{"compound": "Pb3Sn3S4Se2", "space_group": "P3m1", "method": "PBEsol", "isotropic shear modulus μ (Hill approximation) [GPa]": 32.09, "E_VRH [GPa]": 81.33, "C11 [GPa]": 99.10, "C12 [GPa]": 30.06, "C13 [GPa]": 45.61, "C33 [GPa]": 83.38}
{"compound": "VSnTe4", "space_group": "P-6m2, no. 187", "method": "rVV10", "formation energy from the elements [eV/atom]": -0.1}
{"compound": "Ni5Ta", "space_group": "C2/m, no. 12", "method": "r²SCAN", "mean distance between the nickel site and the 12 closest atoms [Å]": 2.530}
{"compound": "Ga9NAs8", "space_group": "P31m", "method": "LDA", "calculated VBM–CBM gap [eV]": 0.0}